Computed values

| compound | symmetry | case | method | remark | result |
|---|---|---|---|---|---|
| free-standing graphene sheet with one Xe atom on it and a V$_{6}$ pore (one missing hexagon) whose 6 edge atoms are replaced by O | - | - | r²SCAN+rVV10 | - | zero-point contribution to the permeation TS energy with respect to the isolated gas-phase species 0.017 eV |
| GaInZnO$_{4}$ | R3m | substitutional Fe on the Ga site, ordered model, neutral, 5 unpaired electrons, 1e20 defects/cm³, averaged over directions | PBEsol (partly with r²SCAN force constants) + T-matrix and Boltzmann transport | the same calculation in r2SCAN missed its lab check; leaves out scattering by the defect's spin or reorientation; the real, disordered material conducts heat much less well | lattice contribution to thermal conductivity at 300 K including boundary scattering with L$_{b}$ = 20 nm 5.43 W/m·K; lattice contribution to thermal conductivity at 300 K including boundary scattering with L$_{b}$ = 100 nm 9.75 W/m·K; lattice contribution to thermal conductivity at 300 K including boundary scattering with L$_{b}$ = 1000 nm 16.5 W/m·K |